Formula  Symmetry  Functional  Bulk modulus [GPa]
Al2SiS  I-42d  DFT (PBEsol)  69